{"formula": "ordered Ba0.5Sr0.5Mg2Ti2O7", "sg": "Cm, no. 8", "xc": "optPBE-vdW", "remark": "doubtful", "directionally averaged hole effective mass (harmonic mean) [m_0]": 1.898}
{"formula": "MgBa2F6", "sg": "I4/mmm, no. 139", "xc": "r²SCAN+SOC", "remark": "doubtful", "directionally averaged hole effective mass (harmonic mean) [m_0]": 2.567}
{"formula": "SnPb4Se2Te3", "sg": "Cm, no. 8", "xc": "DFT (PBEsol)", "remark": "doubtful: the gap is so narrow that the bands may be inverted", "directionally averaged hole effective mass (harmonic mean) [m_0]": 0.086}
{"formula": "Al3B2P4As", "sg": "Cm, no. 8", "xc": "DFT (PBEsol)", "remark": "doubtful", "directionally averaged hole effective mass (harmonic mean) [m_0]": 0.408}
{"formula": "ordered Zr0.5Ti0.5I2", "sg": "Cm, no. 8", "case": "sheet, 1 ML", "xc": "rVV10", "directionally averaged hole effective mass (harmonic mean) [m_0]": 2.016}
{"formula": "In2Al3GaP4As2", "sg": "C2", "xc": "DFT-LDA", "directionally averaged hole effective mass (harmonic mean) [m_0]": 0.202}
{"formula": "SnMnTl2Br6", "sg": "R-3, no. 148", "xc": "r2SCAN meta-GGA", "directionally averaged hole effective mass (harmonic mean) [m_0]": 0.504, "largest local spin magnetic moment μ_spin [Bohr magnetons]": 4.490}
{"formula": "sodium tetrathioarsenate", "sg": "Pmn2_1, no. 31", "xc": "DFT (PBEsol)", "remark": "doubtful", "directionally averaged hole effective mass (harmonic mean) [m_0]": 2.833}